When MoRuGe in P-6m2 is calculated with DFT (PBEsol), the C13 is 95.51 GPa, the C33 is 491.1 GPa, the C44 is 76.41 GPa, the Drude plasma energy ħω_p averaged over directions is 4.880 eV, the ab-plane unscreened plasma frequency is 4.993 eV and the bare c-axis plasma frequency ωp,c is 4.647 eV.

When α-SrSiO3 in C2/c (+3.6% biaxial strain in the (001) plane, other dimensions held) is calculated with rigid-ion Morse (force field), the elastic strain energy is 12.95 meV per atom and the mean in-plane stress (negative in compression) is 3.390 GPa.

We ran PET-MAD-S 1.6 (machine-learned potential) on Li2HgSiSe4 in I-4 and found that its lowest zone-center optical phonon frequency (negative if imaginary) is 44.41 cm-1.

We ran r2SCAN+rVV10 on Ta3NbW2 in P4/mmm and found that its V/N is 17.1 Å3/atom.

When L10 VIr is calculated with HISS+SOC, the DOS within ~0.2 eV of EF is 0.738 states/eV per atom and the mean Fermi velocity ⟨vF⟩ is 5.720 10⁵ m/s.

When ordered Hg0.25Cd0.75S0.5Se0.5 in Pmm2 is calculated with HLE17, the me* is 0.14 m0.

We ran r2SCAN meta-GGA on Pt3Pd in I4/mmm ((001)-plane biaxial strain: +3%) and found that its strain perpendicular to the (001) plane is -4.571 %.

We ran PET-OMat-S (machine-learned potential) on L12 CrPt3 in Pm-3m (-1.5% biaxial strain in the (001) plane) and found that its lowest zone-center optical phonon frequency (negative if imaginary) is 109.1 cm-1.

We ran HSE06 hybrid DFT on RuPt3 in Cmmm and found that its lowest zone-center optical phonon frequency (negative if imaginary) is 79.67 cm-1.

When ZnCu3 in Fm-3m is calculated with HSE06 hybrid DFT, the computed energy gap is 0.00 eV.

We ran HSE06 hybrid DFT on ScIn2GaO6 in P-6m2 and found that its computed smallest direct gap is 3.680 eV.

We ran HSE06 hybrid DFT on ordered Hg0.125Zn0.875S0.75Te0.25 in P3m1 ((0001)-plane biaxial strain: +2%) and found that its computed smallest direct gap is 1.046 eV.